Within GGA-PBEsol, a sodium-for-niobium substitution in cubic double perovskite NbAlSr2O6 (1 in 4) (remark: doubtful: the moment doesn't fit the electron count, so bands are partly filled on this k-mesh) is found to have a net μ_spin per cell of 2.889 μB and a largest local spin magnetic moment μ_spin of 0.274 μB. Within vdW-DF, C substituting for O in akimotoite (MgSiO3) [R-3] (1 in 42) is found to have a net μ_spin per cell of 2 μB and a largest local spin magnetic moment μ_spin of 1.388 μB. Within rVV10, an arsenic-for-oxygen substitution in hexagonal HgO (1 in 12) is found to have a net μ_spin per cell of 1 μB and a largest local spin magnetic moment μ_spin of 0.298 μB. N substituting for S in Na3VO3S [R3c] (1 in 4) was studied in HLE17, where its net μ_spin per cell equals 0.994 μB and its largest local spin magnetic moment μ_spin equals 0.741 μB. Within r2SCAN+rVV10, a neutral vacant gallium site (site 1 of 4) in ordered GaSe0.75S0.25 [Pmn2_1, #31] (32-atom cell) (remark: doubtful) is found to have a net μ_spin per cell of 0.217 μB and a largest local spin magnetic moment μ_spin of 0.023 μB. A neutral vacant nitrogen site (2-fold site) in HPN2 [P2_12_12_1, #19] (32-atom cell) was studied in LDA, where its net μ_spin per cell equals 1 μB and its largest local spin magnetic moment μ_spin equals 0.382 μB. Within LDA, a neutral vacant nitrogen site (next to 1 Ge, 2 Y and 1 Zn) in ZnYGeN3 [Cc, #9] (36-atom cell) is found to have a net μ_spin per cell of 1 μB and a largest local spin magnetic moment μ_spin of 0.288 μB. Within GGA-PBEsol, a neutral Mo-on-Se antisite (site 3 of 5) in Mo4S2Se5Te [P3m1] (36-atom cell) (remark: doubtful: the moment doesn't fit the electron count, so bands are partly filled on this k-mesh) is found to have a net μ_spin per cell of 1.486 μB and a largest local spin magnetic moment μ_spin of 0.865 μB. Within HLE17, a neutral vacant phosphorus site (site 2 of 2) in ordered K0.5Na0.5MgP [P4mm, #99] (24-atom cell) (remark: doubtful) is found to have a net μ_spin per cell of 1 μB. A bismuth-for-tellurium substitution in ordered Mg0.25Cd0.75Se0.5Te0.5 [Cmm2, #35] (1 in 8) was studied in r²SCAN, where its net μ_spin per cell equals 1 μB and its largest local spin magnetic moment μ_spin equals 0.281 μB. A phosphorus-for-oxygen substitution in rock-salt ZnO (1 in 27) was studied in LDA, where its net μ_spin per cell equals 0.940 μB and its largest local spin magnetic moment μ_spin equals 0.359 μB. Within GGA-PBEsol, Lu substituting for Sr in SrMoF6 [P312] (1 in 6) is found to have a net μ_spin per cell of 13 μB and a largest local spin magnetic moment μ_spin of 1.315 μB. A mercury-for-aluminum substitution in 3R-AlCuO2 (1 in 7) was studied in GGA-PBEsol, where its net μ_spin per cell equals 1 μB and its largest local spin magnetic moment μ_spin equals 0.104 μB. A neutral vacant europium site in EuI2 [Pbca, #61] (24-atom cell) was studied in r²SCAN, where its net μ_spin per cell equals 47 μB and its largest local spin magnetic moment μ_spin equals 6.818 μB. A silver-for-magnesium substitution in rutile MgF2 [P4_2/mnm, #136] (1 in 8) was studied in GGA-PBEsol, where its net μ_spin per cell equals 1 μB and its largest local spin magnetic moment μ_spin equals 0.589 μB. Co substituting for Zn in zinc-blende ZnS [F-43m] (12.5% Co) was studied in r2SCAN+rVV10, where its net μ_spin per cell equals 3 μB and its largest local spin magnetic moment μ_spin equals 2.422 μB. A neutral native oxygen interstitial in RuTiBa2O6 [I4/mmm, #139] (30-atom cell) was studied in HISS, where its net μ_spin per cell equals 6 μB and its largest local spin magnetic moment μ_spin equals 1.342 μB. A neutral vacant cadmium site (site 2 of 3) in Cd5MgTe6 [P-4m2, #115] (24-atom cell) was studied in LDA (remark: doubtful), where its net μ_spin per cell equals 0.287 μB and its largest local spin magnetic moment μ_spin equals 0.068 μB. A strontium-for-barium substitution (10-fold site) in V3Ba2O9 [P2_1, #4] (1 in 4) was studied in r2SCAN+rVV10, where its net μ_spin per cell equals 2 μB and its largest local spin magnetic moment μ_spin equals 0.766 μB. A fluorine-for-oxygen substitution in RuLaBa2O6 [R-3, #148] (1 in 18) was studied in r²SCAN (remark: not the ground state), where its net μ_spin per cell equals 8 μB and its largest local spin magnetic moment μ_spin equals 1.728 μB. Within HSE, a neutral germanium-on-nickel antisite defect (site 4 of 5) in Ni14VGe [P4/mmm, #123] (32-atom cell) is found to have a net μ_spin per cell of 13.37 μB and a largest local spin magnetic moment μ_spin of 1.161 μB. Within r2SCAN+D3(BJ), a neutral Te-on-I antisite in BiTeO3I [P21/c] (24-atom cell) is found to have a net μ_spin per cell of 1 μB and a largest local spin magnetic moment μ_spin of 0.619 μB. Within WC, a titanium-for-scandium substitution (site 2 of 2) in ScYO3 [R3, #146] (1 in 8) is found to have a net μ_spin per cell of 1 μB and a largest local spin magnetic moment μ_spin of 0.747 μB. Within r²SCAN, a neutral vacant zinc site (site 6 of 7) in ordered Mg0.125Zn0.875S0.875Te0.125 [P1, #1] (32-atom cell) (remark: doubtful: the moment doesn't fit the electron count, so bands are partly filled on this k-mesh) is found to have a net μ_spin per cell of 1.111 μB and a largest local spin magnetic moment μ_spin of 0.331 μB.